Calculated properties

ordered Rb0.5Li0.5Cl (P4/nmm) was studied in DFT-LDA (remark: doubtful), where its directionally averaged hole effective mass (harmonic mean) equals 1.040 m_0. yttrium orthoaluminate (Imma) was studied in r²SCAN+D3(BJ)-ATM (remark: doubtful), where its directionally averaged hole effective mass (harmonic mean) equals 1.020 m_0. Rb3Cr3Se2S4 (P1) was studied in MS-B86bl (remark: doubtful), where its directionally averaged hole effective mass (harmonic mean) equals 4.012 m_0. Within TASK, Na2InSbBr6 (R3) is found to have a directionally averaged hole effective mass (harmonic mean) of 0.599 m_0. Within TASK, ScAlCl6 (C2) is found to have a directionally averaged hole effective mass (harmonic mean) of 1.874 m_0. Na2CdSnSe3S (P1) was studied in r2SCAN meta-GGA, where its directionally averaged hole effective mass (harmonic mean) equals 0.619 m_0, its ω_max(Γ) of the simulation cell equals 334.0 cm⁻¹ and its E_mix (ref. Na2CdSnS4 and Na2CdSnSe4, both I-4) equals 0.851 meV per atom. Within mBJ, ScZnAlO4 (R3m) is found to have a directionally averaged hole effective mass (harmonic mean) of 2.052 m_0. ordered Cd0.8Hg0.2Te (I-4) was studied in r2SCAN meta-GGA, where its directionally averaged hole effective mass (harmonic mean) equals 0.163 m_0. Within r²SCAN+D3(BJ), TiSnS4 (P3m1) (remark: doubtful) is found to have a directionally averaged hole effective mass (harmonic mean) of 0.279 m_0. Cs2Al2N2S (C2/m) was studied in TM (remark: doubtful), where its directionally averaged hole effective mass (harmonic mean) equals 1.004 m_0. Within MS-PBEl, Si3CO8 (C2) (remark: doubtful) is found to have a directionally averaged hole effective mass (harmonic mean) of 5.696 m_0. Within PBEsol+SOC, La2PdZnO6 (R-3) is found to have a directionally averaged hole effective mass (harmonic mean) of 2.324 m_0. Within DFT (PBEsol), K2CdSiSe4 (I-4) (remark: doubtful) is found to have a directionally averaged hole effective mass (harmonic mean) of 0.711 m_0. Within mBJ, CsZnSb (P63/mmc) is found to have a directionally averaged hole effective mass (harmonic mean) of 0.177 m_0. Within DFT (PBEsol), Rb2LaBiTe4 (P2/m) is found to have a directionally averaged hole effective mass (harmonic mean) of 0.546 m_0, a G_H of 14.43 GPa, a Hill Young's modulus E_H of 36.74 GPa, a VRH Poisson's ratio of 0.273 and a longitudinal wave speed c_L in a polycrystal of 2.895 km s⁻¹. Lu4C3 (I-43d) was studied in HLE16, where its directionally averaged hole effective mass (harmonic mean) equals 0.242 m_0.